Q: What does HSE06 give for the complex formed by germanium at the lanthanum position and yttrium at the lanthanum position in hexagonal La2O3 (charge 0, spin 1/2, about Cs symmetry, nucleus: La with 7 O at 2.38 to 2.72 Å, 3.91 Å from the atom with the most spin, mean of 2 alike) (remark: this charge is never the stable one; the isotropic part lacks core polarization)?
A: The isotropic ¹³⁹La hyperfine coupling a is 8.01 MHz and the axial ¹³⁹La hyperfine coupling b (A∥ = a + 2b) is 1.12 MHz.